Calculated properties

* clean NiAl(110) surface, O atom (bonded to N, and to Al of the surface) of intact adsorbed Co(CO)3(NO), surface coverage 1.08 nm⁻²: r2SCAN ΔSCF on r2SCAN+rVV10 geometries (remark: not checked against measurements) O 1s binding energy plus the adsorbate-free surface's work function minus the 1s binding energy of O bonded to N in gaseous Co(CO)₃(NO) -5.10 eV, initial-state term of ΔE_B(O 1s) relative to O attached to N in Co(CO)₃(NO) gas, after adding the work function Φ of the adsorbate-free surface -2.75 eV, final-state term of ΔBE(O 1s) vs. O bonded to N in gas-phase Co(CO)₃(NO), after adding the work function Φ of the adsorbate-free surface -2.35 eV
* clean monoclinic HfO₂(-111), ordered monolayer of the thiol C12H26S (R-SH → RS* + H*, R = dodecyl, H* on a surface anion), grafting density 4.58 molecules/nm², 2 per simulation cell: rev-vdW-DF2 (remark: this kind of calculation missed its lab check; such tilts were far too large; protons moved, so the layer isn't quite the equation's product) average inclination of the tails to the substrate normal 41 °
* gas-phase ligand-exchange reaction TiF₄ + AlCl₃ → TiClF₃ + AlCl₂F: collision-limit rate theory on ωB97M-V//ωB97X-D3(BJ) (remark: not checked against measurements; no saddle was found, and the real rate may be far lower) log10 per-collision reaction probability (upper bound, 100 °C, high-pressure limit) -0.2, log10 per-collision reaction probability (upper bound, 200 °C, high-pressure limit) -0.1, log10 per-collision reaction probability (upper bound, 300 °C, high-pressure limit) -0.1, log10 per-collision reaction probability (upper bound, 400 °C, high-pressure limit) -0.1
* alpha-quartz SiO2 [P3221], vacancy of Si, charge -4, atom: Si with 5 O at 1.66 to 1.85 Å and 1 Si at 2.50 Å, 1.8 Å from the defect: r2SCAN net Bader charge on Si in the ground state 3.21 e, defect-induced change in the Bader charge on silicon -0.02 e
* AlH₃Cl* + RhCl₂* → AlH₂Cl* + RhHCl₂* step on the (110) surface of RhAl with mixed Al/Rh termination: rev-vdW-DF2 (remark: this method puts whole depositions too far uphill) reaction energy at infinite separation of the adsorbed species -0.16 eV
* Si(100)-(2×1), with one Cl on each dimer atom, after replacing 0.8 Cl per nm² by F, 1.18 nm² cell: r2SCAN+rVV10 (remark: this method missed its lab check on level shifts) HOMO level of the slab's upper half relative to vacuum -6.24 eV, LUMO level of the upper half of the slab relative to vacuum -4.96 eV
* perovskite SrTiO3 with 7 Ca for Sr in 8 formula units, one quasi-random cell, stress-free, space group Pm, pseudocubic axes a ≤ b ≤ c, single domain at 0 K and fixed strain: r2SCAN+rVV10 with PBEsol's Born charges and ε∞ (remark: this method missed its lab check; functionals disagree on how polar it is; seems to include a switch that may be irreversible; the cell is polar, so this may be a frozen ferroelectric's response; omits the quantum motion that keeps real SrTiO3 non-polar) ΔD/(ε_0 ΔE) along b between E = ±1 MV/cm 209, induced dipole moment per unit volume along b at 1 MV/cm (dielectrically stiffer sense) 14.78 μC cm⁻², volumetric capacitive energy density at 1 MV cm⁻¹ along b, for the field sign giving the smaller induced polarization 5.11 J/cm³, induced polarization ΔP at E = 1 MV/cm in the more polarizable sense of b 22.09 μC cm⁻², W_st (1 MV/cm, E ∥ b, softer sense) 6.42 J/cm³
* the reaction BHN(CH3)2* → BN(CH3)2* + H* on Mo(110): rev-vdW-DF2 d_TS(B-H), breaking bond 1.81 Å, ν_imag of the transition state (magnitude, slab frozen) 707 cm^-1, net atomic Bader charges summed over the adsorbate in the transition state -0.72 e, ZPE correction to the forward barrier -0.09 eV
* gas-phase dissociative ionization e⁻ + Si(nBu)Cl3 → Si(nBu)Cl2 + Cl⁺ + 2 e⁻: B2GP-PLYP-D3(BJ)//ωB97X-D3(BJ) (remark: not checked against measurements) thermodynamic threshold (T = 0 K) 17.63 eV
* gaseous VMe4, name: tetramethylvanadium: B2GP-PLYP-D3(BJ)//ωB97X-D3(BJ) (remark: not checked against measurements; spin-contaminated) vertical electron detachment energy of the anion 1.79 eV
* the gas-phase reaction GeMe3(acac) → GeMe3 + acac, acac: acetylacetonato: PBE0-D3(BJ) (remark: not checked against measurements) BDE at 298 K 312.6 kJ/mol, entropy of reaction at 298 K and 1 bar 195 J/(mol K)
* clean Co(0001) surface, inhibitor layer of butanal (bound by butanal → C4H7O* + ½ H2), simulation cell cross-section 1.47 nm²: RPBE//r2SCAN+rVV10 (remark: r2SCAN+rVV10 missed its lab check on layers' densities and losses) differential adsorption reaction energy per molecule, 0 → 0.7 molecules/nm² (negative = exothermic) 0.22 eV, differential adsorption reaction energy per molecule, 0.7 → 1.4 molecules/nm² (negative = exothermic) 0.40 eV, differential adsorption reaction energy per molecule, 1.4 → 2 molecules/nm² (negative = exothermic) 0.27 eV, differential adsorption reaction energy per molecule, 2 → 2.7 molecules/nm² (negative = exothermic) 0.50 eV, differential adsorption reaction energy per molecule, 2.7 → 3.4 molecules/nm² (negative = exothermic) 0.43 eV, differential adsorption reaction energy per molecule, 3.4 → 4.1 molecules/nm² (negative = exothermic) 0.49 eV